At the rVV10 level, ordered Ge0.75Si0.25 in P-4m2 ((100) plane strained biaxially by -3%) shows a wavenumber of the lowest-lying optical phonon at the Brillouin zone centre (negative if imaginary) of 77.55 cm^-1.